trigonal Sn₃SiGeC₃ (P3m1, trigonal), 2D sheet, 2L by vdW-DF2 (remark: doubtful: it includes the strain energy of another functional's geometry) → cleavage energy Ecl 0.26 J/m^2
GaF3 (R-3c) by HSE06 → calculated largest energy gap near the Fermi level 7.738 eV, calculated HOMO-LUMO energy gap ΔEHL 7.738 eV; vs expt.: band gap 9.8 eV
rhombohedral CuInSnGeO₆ (R3, rhombohedral) by MACE-MPA-0 (machine-learned potential) → elastic tensor component C44 29.93 GPa, ω_max(Γ) of the simulation cell 581.2 cm^-1, CuInSn₂O₆–CuInGe₂O₆ mixing energy (R3 endmembers as reference) 33.68 meV/atom, Hill-averaged Poisson ratio 0.334, speed of sound (longitudinal, polycrystalline) 5.364 km/s, shear sound speed (polycrystalline) 2.678 km/s
2H-GaAs, (101̄0) facet, slab thickness = 17.5 Å by PBEsol → electron affinity χ 4.31 eV; vs expt.: GaAs (F-43m): electron affinity 4.07 eV (p-type)